First-principles data

Ti3Ru2 in P4/mmm, (110) surface, 4.3 Å film by DFT (PBEsol) -> calculated band gap 0.0 eV
InMgCa in P31m, neutral indium vacancy (V_{In}) (next to 3 Ca and 6 Mg), 27-atom cell by DFT-LDA -> density of states within about 0.4 eV of the Fermi energy 0.586 states/eV per atom
CoMn5 in Cmmm by SevenNet-l3i5 (machine-learned potential) -> V/N 11 Å^3/atom
RuBa2LiO6 in Fm-3m, (110) facet, 8.5 Å film by DFT (PBEsol) -> density of states within about 0.2 eV of the Fermi energy 0.478 states/eV per atom, electron spin polarization in an energy window around E_F 1.32 %, max. atomic spin moment m_s 0.668 Bohr magnetons